Q: What does r2SCAN+U give for A-site-ordered perovskite PrCu₃Ru₄O₁₂?
A: The optical reflectivity R at 450 nm is 28 %, the optical reflectivity R at 550 nm is 24 %, the optical reflectivity R at 633 nm is 18 % and the optical reflectivity R at 650 nm is 17 %.

Q: What does r²SCAN give for LaYRuCu in F-43m?
A: The optical reflectivity R at 450 nm is 46 %, the optical reflectivity R at 550 nm is 52 %, the optical reflectivity R at 633 nm is 55 % and the optical reflectivity R at 650 nm is 55 %.

Task: estimate the r²SCAN result for Sc₅Au₄Zn in P4/mmm.
Answer: optical reflectivity R at 450 nm 32 %, optical reflectivity R at 550 nm 34 %, optical reflectivity R at 633 nm 46 % and optical reflectivity R at 650 nm 48 %

Q: What does r²SCAN give for IrPtGe₆S₂ in P-1?
A: The optical reflectivity R at 450 nm is 48 %, the optical reflectivity R at 550 nm is 48 %, the optical reflectivity R at 633 nm is 47 % and the optical reflectivity R at 650 nm is 46 %.